phosphorus vacancy near the interface of Al2O3 with the In-terminated (001) surface of InP, 2.0 Å into the InP from interface 1, the upper cation-terminated (001) face of InP against Al2O3, at a site bonded to 4 In
functional: HSE06
remark: one site in one model; a metastable level; this method missed its lab check
transition level above valence band of InP (+3/+2): 0.58 eV
transition level below conduction band of InP (+3/+2): 0.74 eV
transition level above valence band of amorphous Al2O3 (+3/+2): 2.31 eV
transition level below conduction band of amorphous Al2O3 (+3/+2): 3.13 eV